Calculated properties

PET-OMat-S (machine-learned potential) run on GaIrZrMg (F-43m) finished: frequency of the lowest Γ-point optical mode (negative values denote imaginary frequencies) = 131.4 cm^-1, κ_l,avg (300 K) = 4.792 W/(m·K), average lattice thermal conductivity of the isotopically pure crystal at 300 K = 4.843 W/(m·K)
MACE-MPA-0 (machine-learned potential) run on RhLaP (I4_1md), -0.8% uniaxial deformation along [110] finished: total energy per atom referenced to zero strain = 0.384 meV atom⁻¹, tension-positive uniaxial stress = -0.752 GPa
r²SCAN+D4 run on AlLiCs2Cl6 (Fm-3m), at p = 1 GPa (remark: without LO-TO splitting) finished: ω_max(Γ) = 340 cm^-1
LDA run on Rh2W (Cmcm) finished: mean atomic volume = 13.8 A^3/atom